According to DFT-HSE06, a near-interface Ge dangling bond (three O neighbours) with an extra F, GeO2 on Ge(110) (2.0 angstroms inside the GeO2 (amorphous) from interface 2) (remark: one site in one model; the site was built around H, so may be tight; a lower structure may be missing; not checked against measurements) has a F dissociation energy to an interstitial site 4.9 Å into a-GeO2, EF at the Ge VBM (positive if bound) of 2.72 eV, a F passivation (binding) energy vs. interstitial F at 4.9 Å depth in amorphous GeO2, EF − EV = Eg/2 in Ge, positive if bound of 2.39 eV and a F binding energy, EF at the bottom of the Ge conduction band, reference interstitial F 4.9 Å into amorphous GeO2, positive when bound of 1.97 eV.